With r²SCAN+rVV10//rev-vdW-DF2, we obtain for SiF adsorbed on Ru(0001) (remark: the same calculation in rev-vdW-DF2 missed its lab check) a formation energy (against HF(g), SiH4(g) and H2(g)) of -3.09 eV.
With r²SCAN+rVV10//rev-vdW-DF2, we obtain for CF3C(O)CC(CF3)O_ads on iridium (111) (remark: the same calculation in rev-vdW-DF2 missed its lab check) a formation energy (against H2O(g), CH4(g), HF(g) and H2(g)) of 9.33 eV.